hexagonal MoN2V in No. 187 by PBE → average DOS within approximately ±0.2 eV of the Fermi level 0.551 states/eV per atom
Hf3ZrC4 in Cmmm, -1.5% uniaxial strain along [100] by PBEsol → average DOS within approximately ±0.2 eV of the Fermi level 0.142 states/eV per atom, strain energy 3.715 meV/atom, σ (uniaxial, tension positive) -6.497 GPa
Ti2TaMoSi4 in Pmm2 by LDA → average DOS within approximately ±0.2 eV of the Fermi level 0.433 states/eV per atom
ThGeSe in I4/mmm, on the lattice of ThGeTe by PBEsol → average DOS within approximately ±0.2 eV of the Fermi level 0.192 states/eV per atom
monoclinic CuH2InO2 in No. 5 by WC → average DOS within approximately ±0.2 eV of the Fermi level 0.039 states/eV per atom
AgCuCd in Imma, +1.5% uniaxial strain along [001] by LDA → average DOS within approximately ±0.2 eV of the Fermi level 0.346 states/eV per atom
Ti3Ir3GeSi2 in P-6, +2% biaxial strain in the (0001) plane, other dimensions held by PBEsol → average DOS within approximately ±0.2 eV of the Fermi level 0.836 states/eV per atom, strain energy 19.08 meV/atom, mean in-plane stress σ∥ (positive = tensile) 10.12 GPa
HfWSe5 in I4mm, at 2 GPa by PBE → average DOS within approximately ±0.2 eV of the Fermi level 0.557 states/eV per atom
tetragonal AlCoNiTi in No. 99 by PBE → average DOS within approximately ±0.2 eV of the Fermi level 0.786 states/eV per atom, Fermi velocity averaged over the Fermi surface 2.692 10⁵ m/s, spin polarization near the Fermi level 9.59 %, max. atomic spin moment ms 0.739 μ_B, ħω_p (directional average) 3.895 eV, bare in-plane plasma frequency ωp,ab 3.995 eV
hexagonal HfN2W in No. 187 by PBEsol → average DOS within approximately ±0.2 eV of the Fermi level 0.294 states/eV per atom
half-Heusler BiMgNi by PBE → average DOS within approximately ±0.2 eV of the Fermi level 0.493 states/eV per atom, Fermi velocity averaged over the Fermi surface 6.527 10⁵ m/s
Nb5S8, two-dimensional (2D) nanosheet, under an in-plane biaxial strain of +3.2% by RPBE → average DOS within approximately ±0.2 eV of the Fermi level 0.460 states/eV per atom